DFT results

Q: What does HSE06+SOC give for free carriers (electrons) in N12P6SeZn4 [I-43m, No. 217]?
A: The thermoelectric power at 600 K and a carrier density of 1e+18 cm⁻³ is -580 uV/K, the thermoelectric power at 600 K and a carrier density of 1e+19 cm⁻³ is -383 uV/K, the thermoelectric power at 600 K and a carrier density of 1e+20 cm⁻³ is -198 uV/K and the thermoelectric power at 600 K and a carrier density of 1e+21 cm⁻³ is -96 uV/K.